Within r2SCAN+U, Ni2Fe3Cr(PO4)6 (space group R3) is found to have a C15 of -0.4 GPa. Within r2SCAN+rVV10, MnVSe4 (space group C2/m) is found to have a C46 of -11.8 GPa. Within r2SCAN, Zr2Mn4P3 (space group P-62m) is found to have a C11 of 260 GPa, a C12 of 65.0 GPa, a C13 of 117 GPa, a C33 of 235 GPa and a C44 of 133 GPa. Within r2SCAN, Sc4Ag2InGa (space group R-3m) is found to have a C11 of 147 GPa, a C12 of 62.5 GPa, a C13 of 45.4 GPa, a C33 of 164 GPa, a C44 of 33.8 GPa and a C14 of -10.0 GPa. Within r2SCAN, CoCu2Al7 (space group P4/mnc) is found to have a C11 of 232 GPa, a C12 of 65.1 GPa, a C13 of 77.1 GPa, a C33 of 214 GPa, a C44 of 80.3 GPa and a C66 of 57.8 GPa. TiV8W3 (space group P3m1) was studied in r2SCAN, where its C11 equals 350 GPa, its C12 equals 162 GPa, its C13 equals 177 GPa, its C33 equals 298 GPa, its C44 equals 86.6 GPa and its C14 equals 0.4 GPa. Within r2SCAN+rVV10, TlUH2Br8 (space group P-1) is found to have a C11 of 15.5 GPa, a C12 of 6.8 GPa, a C13 of 5.2 GPa, a C22 of 17.2 GPa, a C23 of 10.0 GPa and a C33 of 17.5 GPa. Sr2NiAs2 (space group C2/m) was studied in r2SCAN, where its C46 equals -0.2 GPa. Within r2SCAN, Y2Mn2Ge2C (space group C2/m) is found to have a C11 of 181 GPa, a C12 of 60.6 GPa, a C13 of 32.3 GPa, a C22 of 155 GPa, a C23 of 90.1 GPa and a C33 of 160 GPa. Within r2SCAN, CrWN2 (space group Amm2) is found to have a C44 of 155 GPa, a C55 of 24.1 GPa and a C66 of 235 GPa. MgMnCl6 (space group C2) was studied in r2SCAN+U+rVV10, where its C44 equals 4.3 GPa, its C55 equals 6.0 GPa, its C66 equals 17.5 GPa, its C15 equals 0.2 GPa, its C25 equals -0.7 GPa and its C35 equals -0.6 GPa. Ru4Ga3Ge (space group Pmmm) was studied in r2SCAN, where its C44 equals 91.2 GPa, its C55 equals 98.3 GPa and its C66 equals 99.1 GPa. Cu7Ag (space group C2/m) was studied in r2SCAN, where its C46 equals -25.3 GPa. Within r2SCAN, TaSbO4 (space group Pnna) is found to have a C11 of 235 GPa, a C12 of 36.9 GPa, a C13 of 68.9 GPa, a C22 of 221 GPa, a C23 of 50.1 GPa and a C33 of 153 GPa. Within r2SCAN, Ru2TiAl (space group P4/mmm) is found to have a C11 of 402 GPa, a C12 of 130 GPa, a C13 of 144 GPa, a C33 of 394 GPa, a C44 of 78.6 GPa and a C66 of 116 GPa. Within r2SCAN, Ba3Al2 (space group Cmmm) is found to have a C44 of 11.7 GPa, a C55 of 15.4 GPa and a C66 of 5.2 GPa. Within r2SCAN, La2AgSi2 (space group C2/m) is found to have a C11 of 105 GPa, a C12 of 54.3 GPa, a C13 of 41.0 GPa, a C22 of 128 GPa, a C23 of 47.7 GPa and a C33 of 130 GPa. Within r2SCAN, CaLa2In2 (space group P4/mbm) is found to have a C11 of 71.2 GPa, a C12 of 24.6 GPa, a C13 of 38.5 GPa, a C33 of 49.6 GPa, a C44 of 31.9 GPa and a C66 of 34.8 GPa. Within r2SCAN, UAsP (space group P4/nmm) is found to have a C11 of 195 GPa, a C12 of 79.6 GPa, a C13 of 35.7 GPa, a C33 of 137 GPa, a C44 of 57.8 GPa and a C66 of 86.5 GPa. Within r2SCAN, CsTh2(PO4)3 (space group C2/c) is found to have a C11 of 176 GPa, a C12 of 56.4 GPa, a C13 of 54.3 GPa, a C22 of 225 GPa, a C23 of 66.6 GPa and a C33 of 145 GPa. Within r2SCAN, RbO3 (space group P21) is found to have a C44 of 9.7 GPa, a C55 of 10.3 GPa, a C66 of 8.8 GPa, a C15 of -7.8 GPa, a C25 of -2.9 GPa and a C35 of -3.0 GPa. Ti4AgZn (space group P4/mmm) was studied in r2SCAN, where its C11 equals 204 GPa, its C12 equals 52.4 GPa, its C13 equals 111 GPa, its C33 equals 145 GPa, its C44 equals 101 GPa and its C66 equals 59.3 GPa. Within r2SCAN, CaY2Pd2 (space group P4/mbm) is found to have a C11 of 78.2 GPa, a C12 of 59.9 GPa, a C13 of 60.2 GPa, a C33 of 87.6 GPa, a C44 of 21.8 GPa and a C66 of 18.0 GPa. TaNbSe3 (space group P21/m) was studied in r2SCAN, where its C46 equals 17.8 GPa. C24H20Mn3N10O10 (space group P-1) was studied in r2SCAN+rVV10, where its C45 equals 5.9 GPa, its C46 equals -2.0 GPa and its C56 equals -1.8 GPa. C6H20CoN2O12 (space group P-1) was studied in r2SCAN+U+rVV10, where its C45 equals -1.5 GPa, its C46 equals -5.9 GPa and its C56 equals 2.3 GPa. Within r2SCAN, TiPd2Pt3 (space group Cmmm) is found to have a C11 of 306 GPa, a C12 of 203 GPa, a C13 of 183 GPa, a C22 of 311 GPa, a C23 of 190 GPa and a C33 of 307 GPa. Within r2SCAN+rVV10, C16H12CuN4O4 (space group C2/c) is found to have a C11 of 24.5 GPa, a C12 of 8.2 GPa, a C13 of 5.7 GPa, a C22 of 17.1 GPa, a C23 of 10.1 GPa and a C33 of 14.9 GPa. Within r2SCAN+U, Ca2W3O8 (space group Cm) is found to have a C44 of 74.1 GPa, a C55 of 64.6 GPa, a C66 of 30.4 GPa, a C15 of 11.3 GPa, a C25 of -9.3 GPa and a C35 of -29.5 GPa. Within r2SCAN, Ba7Ta3O15 (space group P1) is found to have a C44 of 28.2 GPa, a C55 of 29.0 GPa, a C66 of 19.9 GPa, a C14 of 1.9 GPa, a C15 of -5.0 GPa and a C16 of -1.1 GPa. Within r2SCAN, MgHfIrPt (space group I-4m2) is found to have a C11 of 266 GPa, a C12 of 137 GPa, a C13 of 156 GPa, a C33 of 278 GPa, a C44 of 105 GPa and a C66 of 113 GPa. Within r2SCAN, TiNiPdAu (space group I-4m2) is found to have a C11 of 239 GPa, a C12 of 185 GPa, a C13 of 151 GPa, a C33 of 281 GPa, a C44 of 94.3 GPa and a C66 of 116 GPa.